Computed values

WMo2N3 [P6_3/mmc], under biaxial strain of -1.6% in the (0001) plane by DFT-r2SCAN => electronic DOS in a window of about ±0.4 eV centered on the Fermi energy 0.444 states/eV per atom
WTi2SnS8 [C2/m], uniaxial strain ∥ [001]: +2% by vdW-DF-cx => electronic DOS in a window of about ±0.4 eV centered on the Fermi energy 0.388 states/eV per atom
LaIBr [P-6m2] by optB88-vdW (remark: doubtful) => electronic DOS in a window of about ±0.4 eV centered on the Fermi energy 0.852 states/eV per atom
SrCaMg4 [P6_3mc], under biaxial strain of -3% in the (0001) plane by DFT-PBEsol => electronic DOS in a window of about ±0.4 eV centered on the Fermi energy 0.753 states/eV per atom, strain energy per atom 9.855 meV per atom, avg. in-plane stress (+ = tension) -1.799 GPa
TaWMo2S8 [P3m1] by DFT (LDA) (remark: doubtful) => electronic DOS in a window of about ±0.4 eV centered on the Fermi energy 0.175 states/eV per atom
Mo3ReS8 [Imm2] by rSCAN => electronic DOS in a window of about ±0.4 eV centered on the Fermi energy 0.228 states/eV per atom
Nb2S2SeTe [P3m1], ordering with P3m1 symmetry, 31% of pairs unlike by DFT-PBEsol (remark: doubtful) => electronic DOS in a window of about ±0.4 eV centered on the Fermi energy 0.752 states/eV per atom
CrFeCuGa [P4mm], at 16 GPa by DFT-PBEsol => electronic DOS in a window of about ±0.4 eV centered on the Fermi energy 0.852 states/eV per atom, highest spin magnetic moment among all atomic sites 2.460 μB
TiNbAlC [P-3m1], ordering with P-3m1 symmetry, 0% of pairs unlike by LAK => electronic DOS in a window of about ±0.4 eV centered on the Fermi energy 0.316 states/eV per atom
Hf3SiNb2N6 [P-3m1], uniaxial strain ∥ [11-20]: +1% by DFT-PBEsol => electronic DOS in a window of about ±0.4 eV centered on the Fermi energy 0.334 states/eV per atom, strain energy per atom 0.880 meV per atom, uniaxial normal stress (compression negative) 2.590 GPa
Ti7TaSiC3 [Cm], +3% shear, axes [001] and [010] by DFT-PBE => electronic DOS in a window of about ±0.4 eV centered on the Fermi energy 0.707 states/eV per atom, strain energy per atom 0.656 meV per atom, shearing stress 0.445 GPa
Ga2AlN2Sb [P3m1] by DFT-PBEsol => electronic DOS in a window of about ±0.4 eV centered on the Fermi energy 0.197 states/eV per atom
rhombohedral elemental antimony [R-3m] by DFT (LDA) (remark: doubtful) => electronic DOS in a window of about ±0.4 eV centered on the Fermi energy 0.185 states/eV per atom
In5GaSb6 [C2/m], +3.6% shear strain between [010] and [001] by DFT-PBE => electronic DOS in a window of about ±0.4 eV centered on the Fermi energy 0.549 states/eV per atom, strain energy per atom 1.106 meV per atom, shearing stress 0.293 GPa
CaSnZnO3 [P4mm] by DFT (LDA) => electronic DOS in a window of about ±0.4 eV centered on the Fermi energy 0.050 states/eV per atom
VMo2N3 [P-3m1] by DFT-r2SCAN => electronic DOS in a window of about ±0.4 eV centered on the Fermi energy 0.454 states/eV per atom